Calculated properties

PtB (I4/mmm), (112) surface, ending in B over 2 Pt by r2SCAN => half the trace of the surface stress tensor (tensile positive) 0.9 N/m
NbPd3Zn2 (P4/mmm), (100) surface, ending in half a plane of NbZn2 over 3 Pd by r2SCAN => half the trace of the surface stress tensor (tensile positive) 2.3 N/m
cubic perovskite SrNbO3 (Pm-3m), (210) surface, ending in half a plane of SrO over NbO2 by r2SCAN => half the trace of the surface stress tensor (tensile positive) 1.9 N/m
Zn2GaO2N (Cmc21), (100) surface, ending in ZnO over GaN by r2SCAN => half the trace of the surface stress tensor (tensile positive) -1.1 N/m
monoclinic Pd-Au compound PdAu₄(0 0 1) slab (C2/m), terminated by Au over Au and Pd by r2SCAN => half the trace of the surface stress tensor (tensile positive) 1.9 N/m
orthorhombic Rb₂SiAs₂(1 1 0) slab (Ibam), terminated by Rb over As by r²SCAN+rVV10 (remark: The ionisation energy lies outside the usual range, so it may be wrong) => half the trace of the surface stress tensor (tensile positive) 0.2 N/m
monoclinic lead bismuth vanadium oxide (PbBiVO₅) (C2/m), (0 0 1) surface plane, terminated by O over V by r2SCAN => half the trace of the surface stress tensor (tensile positive) -0.1 N/m
triclinic strontium phosphide (SrP₁₅) (P-1), (1 -1 0) surface plane, terminated by a half layer of Sr over P by r²SCAN+rVV10 => half the trace of the surface stress tensor (tensile positive) -0.1 N/m
Ru2MnAl (Fm-3m), (110) surface, ending in Ru2MnAl over Ru2MnAl by r2SCAN => half the trace of the surface stress tensor (tensile positive) 1.9 N/m
Ba4Mo3O10 (I4/mmm), (001) surface, ending in O over Ba by r2SCAN => half the trace of the surface stress tensor (tensile positive) 1.4 N/m
MgHg4S5 (I-4m2), (100) surface, ending in MgHg4S5 over MgHg4S5 by r²SCAN+rVV10 => half the trace of the surface stress tensor (tensile positive) 0.2 N/m
Sr3NiInO6 (C2/c), (010) surface, ending in 2 Sr over 2 O by r²SCAN+U => half the trace of the surface stress tensor (tensile positive) 1.0 N/m
monoclinic C₆H₁₂CaMnO₁₂(3 1 -1) slab (C2/c), terminated by H (out of CH₄O) over H, HO (out of HO₂), a half layer of H₂O₂, O (out of HO₂), CH₃O (out of CH₄O) and O by r²SCAN+U+rVV10 => half the trace of the surface stress tensor (tensile positive) 0.4 N/m
triclinic Ag₂Te₄O₁₁(1 0 0) slab (P-1), terminated by O (out of AgTeO₄) over a half layer of Ag₂Te₂, O, O, AgTeO₃ (out of AgTeO₄) and 3 O by r2SCAN => half the trace of the surface stress tensor (tensile positive) 0.4 N/m
hexagonal lanthanum trifluoride(10-11) slab (P6₃/mmc), terminated by F over 2 F by r2SCAN => half the trace of the surface stress tensor (tensile positive) 1.1 N/m
triclinic titanium oxide (Ti₅O₉) (P-1), (1 2 1) surface plane, terminated by a half layer of O over a half layer of O and O by r2SCAN => half the trace of the surface stress tensor (tensile positive) 0.2 N/m
monoclinic Na₂VO(P₂O₇) (P2₁/c), (0 1 0) surface plane, terminated by Na over O and O by r²SCAN+U => half the trace of the surface stress tensor (tensile positive) 0.1 N/m
V4MoFe (P4/mmm), (100) surface, ending in half a plane of V2Fe over V2Mo by r2SCAN => half the trace of the surface stress tensor (tensile positive) 1.5 N/m
PrNi (Cmcm), (010) surface, ending in Pr over Ni by r2SCAN => half the trace of the surface stress tensor (tensile positive) 1.4 N/m
YSc2Mg6 (P6/mmm), (10-10) surface, ending in ScMg2 over YMg2 by r2SCAN => half the trace of the surface stress tensor (tensile positive) 0.6 N/m
rhombohedral Hf-Rh-Al compound HfRh₄Al₃(10-11) slab (R-3m), terminated by a half layer of Al over Rh and Al by r2SCAN => half the trace of the surface stress tensor (tensile positive) 2.2 N/m
orthorhombic scandium arsenate(0 1 1) slab (Cmcm), terminated by 4 O over As by r2SCAN => half the trace of the surface stress tensor (tensile positive) 0.5 N/m
orthorhombic tantalum cobalt boride (TaCoB₂) (Pnma), (1 0 0) surface plane, terminated by Co over Ta by r2SCAN => half the trace of the surface stress tensor (tensile positive) 4.8 N/m
orthorhombic ordered In₀.₅Al₀.₅Cl₂(0 0 1) slab (Pnma), terminated by Cl over Cl and 2 Cl by r²SCAN+rVV10 => half the trace of the surface stress tensor (tensile positive) 0.1 N/m